First-principles data

Within r2SCAN, the Ga primary knock-on atom (PKA) in GaN (P63mc) (wz structure, 4 N nearest neighbours, 192 atoms at 0 K, kick direction [-0.7 1 -0.3 0.12], angular offset 50° from a neighbour bond, impact parameter 0.8 Å relative to the Ga atom 3.1 Å along the path, one simulation with 35.7 eV kinetic energy given to the PKA) (remark: not checked against measurements) is found to have a maximum potential energy along the trajectory relative to the perfect crystal of 27.45 eV.

Within r2SCAN, a recoiling N atom in BN (hexagonal BN structure, bonded to 3 B, 192-atom cell at 0 K, at r2SCAN+rVV10's lattice, kicked about 3° off [0001], 88° from pointing at a bonded neighbour, on a line that passes 0.2 Å from the B atom 3.2 Å ahead, one trajectory after a recoil of 32.6 eV) (remark: not checked against measurements) is found to have a maximum potential energy along the trajectory relative to the perfect crystal of 23.85 eV.

The Ga primary knock-on atom (PKA) in As2GaIn (single 15.7 eV PKA trajectory in CuAu-ordered zinc blende, 144-atom cell, T = 0 K, struck atom bonded to 4 As, kick [-0.61 -1 0.69] at 12° from the nearest bond, line passing 0.5 Å from the As atom 2.4 Å ahead) was studied in HSE06 on r²SCAN geometries (remark: not checked against measurements), where its maximum potential energy along the trajectory relative to the perfect crystal equals 13.06 eV.

Within RPBE on r²SCAN geometries, a recoiling W atom in WS2 (2H polytype, bonded to 6 S, 150-atom cell at 0 K, at r2SCAN+rVV10's lattice, kicked along [-1 0.5 0.5 0.29], 24° from pointing at a bonded neighbour, on a line that passes 1.0 Å from the S atom 2.2 Å ahead, one trajectory after a recoil of 20.6 eV) (remark: not checked against measurements) is found to have a maximum potential energy along the trajectory relative to the perfect crystal of 16.59 eV.

Within RPBE on r²SCAN geometries, the O primary knock-on atom (PKA) in GaInO4Zn (layered, Ga/Zn ordering, b < a < c, PKA with 2 Ga and 2 Zn nearest neighbours, 182 atoms at 0 K, fired in the [1 -0.3 -0.75] direction, 42° from the closest bond, track passing 0.3 Å from the O atom 2.6 Å ahead, one simulation of a 24.8 eV kick) (remark: not checked against measurements; may be off, as a trajectory didn't conserve energy well; may depend on the k-points and the cell's size) is found to have a maximum potential energy along the trajectory relative to the perfect crystal of 15.66 eV.

The F primary knock-on atom (PKA) in AlF3 (α-AlF3, recoil atom with 2 Al neighbours, 176 atoms, 0 K, launched along [-0.58 -0.37 0.94 1] at 82° to the nearest bonded neighbour, passing 0.9 Å from the F atom 2.8 Å along the track, one 18.8 eV trajectory) was studied in r²SCAN molecular dynamics, where its potential energy increase ΔU with respect to the ideal lattice after 30.89 fs equals 10.75 eV, its potential energy increase ΔU with respect to the ideal lattice after 44.8 fs equals 12.24 eV, its potential energy increase ΔU with respect to the ideal lattice after 69.83 fs equals 12.81 eV, its potential energy increase ΔU with respect to the ideal lattice after 101.85 fs equals 11.47 eV, its potential energy increase ΔU with respect to the ideal lattice after 152.94 fs equals 11.02 eV and its potential energy increase ΔU with respect to the ideal lattice after 226.49 fs equals 10.11 eV.

Within PBEsol on r²SCAN geometries, the Te primary knock-on atom (PKA) in Sb2Te3 (tetradymite structure, 6 bonded Sb neighbours, 140-atom simulation cell, 0 K, lattice from r2SCAN+rVV10, PKA velocity along [0.61 -1 0.39 -0.08], misaligned 37° from the nearest bond direction, straight-line closest approach 1.6 Å to the Te atom 4.0 Å downstream, single MD trajectory after a 20.6 eV recoil) (remark: not checked against measurements) is found to have a maximum potential energy along the trajectory relative to the perfect crystal of 13.68 eV.

Within PBEsol on r²SCAN geometries, the Si primary knock-on atom (PKA) in O2Si (low-quartz structure, supercell of 180 atoms at 0 K, struck atom bound to 4 O and launched with 32.6 eV along [-0.41 0.18 0.24 -1], 51° from the vector to a bonded atom, O at forward distance 1.1 Å and lateral offset 1.2 Å, one simulation) (remark: not checked against measurements) is found to have a maximum potential energy along the trajectory relative to the perfect crystal of 22.36 eV.

Within r²SCAN molecular dynamics, a recoiling Hf atom in HfO2 (monoclinic baddeleyite structure, axes a < b < c, β = 99°, bonded to 7 O, 192-atom cell at 0 K, kicked along [-0.66 0.46 -1], 10° from pointing at a bonded neighbour, on a line that passes 0.4 Å from the O atom 2.2 Å ahead, one trajectory after a recoil of 61.6 eV) is found to have a potential energy increase ΔU with respect to the ideal lattice after 1043.43 fs of 18.14 eV.